DFT results

DFT (r2SCAN) gives Ti at the coincidence interface of Ir(111) with Si-terminated 3C-SiC(111) (one solute atom per 0.77 nm², matched at 4:3 surface cells, rotated by 30°, SiC strained by 1.9% and 1.9%) (remark: not checked against measurements; an idealized interface, with no sites tried inside the SiC; the conductor would break within itself first; includes a transfer of charge that parted faces wouldn't have) a free-surface segregation energy of a solute from a substitutional site in bulk Ir to the SiC fracture surface (negative if bound) of 2.64 eV. PBE0-D3(BJ)//ωB97X-D3(BJ) gives the reactant complex of the gas-phase oxidative addition Ru(Me-amd)2(CO) + HI → RuH(Me-amd)2I(CO) (singlet; Me-amd: N,N'-dimethylacetamidinate) (remark: not checked against measurements) a ΔH(298 K) relative to separated reactants of -50.7 kJ/mol.